{"formula": "CuPdSe", "sg": "C2/m", "xc": "r²SCAN", "real dielectric function ε1(633 nm)": 0.99, "imaginary relative permittivity (2nk) at 633 nm": 12}
{"formula": "BCaIr2Zn2", "sg": "P4/mmm", "xc": "r²SCAN", "real dielectric function ε1(633 nm)": 1.8, "imaginary relative permittivity (2nk) at 633 nm": 11}
{"formula": "Co5V3", "sg": "Cmmm", "xc": "r²SCAN", "real dielectric function ε1(633 nm)": 9.0, "imaginary relative permittivity (2nk) at 633 nm": 30}
{"formula": "Cu2IrY6", "sg": "Immm", "xc": "r²SCAN", "real dielectric function ε1(633 nm)": -1.6, "imaginary relative permittivity (2nk) at 633 nm": 22}
{"formula": "LaAuZnGa2", "sg": "I-4m2", "xc": "r²SCAN", "real dielectric function ε1(633 nm)": 3.2, "imaginary relative permittivity (2nk) at 633 nm": 17}
{"formula": "Cu2NiSi", "sg": "P4/mmm", "xc": "r²SCAN", "real dielectric function ε1(633 nm)": -5.6, "imaginary relative permittivity (2nk) at 633 nm": 16}
{"formula": "La3Rh2Au2Ge4", "sg": "Immm", "xc": "r²SCAN", "real dielectric function ε1(633 nm)": 4.4, "imaginary relative permittivity (2nk) at 633 nm": 16}
{"formula": "IrRh", "sg": "C2/m", "xc": "r²SCAN", "real dielectric function ε1(633 nm)": -31, "imaginary relative permittivity (2nk) at 633 nm": 39}